Q: What does r2SCAN meta-GGA give for an O atom (bonded to 1 Ga and 2 Zn; 3.85 Å from the defect) at interstitial H (charge +1; as a hydroxyl; nearest metals In at 2.3 Å, Zn at 2.4 Å, Zn at 2.4 Å, Ga at 2.7 Å and In at 2.8 Å) in a-InGaZnO₄ model prepared by cooling at 3 K/ps (remark: such values missed their lab check; a learned potential made the glass; includes a lasting rearrangement of the glass; the sign means little, as η is near 1)?
A: The ¹⁷O quadrupole coupling constant (C_Q) is 4.37 MHz and the quadrupolar asymmetry parameter ηQ is 0.98.